## Na<sub>2</sub>O<sub>3</sub>Si (Cmc2<sub>1</sub>, no. 36)
hybrid DFT (HSE06) results
calculated least direct gap: 5.99 eV
density: 2.62 g/cm³
experiment: density 2.614 g/cm³

## Bi<sub>2</sub>Ca<sub>2</sub>S<sub>3</sub>Se<sub>2</sub> (R-3m, no. 166)
hybrid DFT (HSE06) results
calculated least direct gap: 1.85 eV

## chalcopyrite AgInSe2 (I-42d)
HSEsol results
calculated least direct gap: 0.85 eV
density: 5.82 g/cm³
energy above competing phases: -47 meV/atom
experiment: band gap 1.2 eV, density 5.82 g/cm³ (chalcopyrite, 298 K)

## AsCaMg<sub>2</sub>Sb (P3m1, no. 156)
DFT (r2SCAN) results
calculated least direct gap: 1.63 eV

## Cl<sub>6</sub>NaRb<sub>2</sub>Tm (Fm-3m, no. 225)
r2SCAN0 results
remark: 4f levels left out
calculated least direct gap: 7.62 eV

## O<sub>11</sub>S<sub>2</sub>Sr<sub>3</sub>Te (P1, no. 1)
hybrid DFT (HSE06) results
calculated least direct gap: 6.11 eV

## filled skutterudite Fe<sub>4</sub>NpP<sub>12</sub>
DFT (r2SCAN) results
calculated least direct gap: 0.34 eV

## BrOTl<sub>3</sub> (P6<sub>3</sub>/mmc, no. 194)
hybrid DFT (HSE06) results
calculated least direct gap: 1.84 eV

## rutile FeO<sub>2</sub>
hybrid DFT (HSE06) results
calculated least direct gap: 2.36 eV

## triclinic Th2BrCl7 (P1, no. 1)
hybrid DFT (HSE06) results
calculated least direct gap: 5.14 eV

## Tl3W2Cl9 (R3m)
r2SCAN+U results
calculated least direct gap: 3.36 eV

## CdF<sub>7</sub>RbZr (Cmcm, no. 63)
hybrid DFT (HSE06) results
calculated least direct gap: 7.54 eV